{"formula": "diamond cubic Si", "sg": "Fd-3m", "case": "interstitial Ti, in its lowest form at each charge", "xc": "DD-r2SCAN", "defect relaxation volume in charge state +2 at EF = E_VBM [Å³]": 10.8, "relaxation volume for q = +2, EF at the CBM [Å³]": 5.3, "strain derivative of the defect formation energy, dE_f/dε, for biaxial tension in the (001) plane, q = +2, EF at the VBM [meV/%]": -84, "rate of change of the formation energy with uniaxial-stress tensile strain along [110], q = +2, Fermi energy at the valence band edge, lowest value over orientations [meV/%]": -41, "maximum strain derivative of the defect formation energy over orientations, uniaxial tension along [110], charge state +2, Fermi level at the VBM [meV/%]": -38}
{"formula": "gaseous HfCl2(NEtMe)", "case": "name: dichloro(ethylmethylamido)hafnium", "xc": "r2SCAN-D4//ωB97X-D3(BJ)", "remark": "not checked against measurements", "IP_vert [eV]": 7.01, "adiabatic ionization energy (rearranged cation) [eV]": 6.42, "VEA [eV]": 0.60, "adiabatic electron affinity [eV]": 0.63, "vertical photodetachment energy of the anion [eV]": 0.83}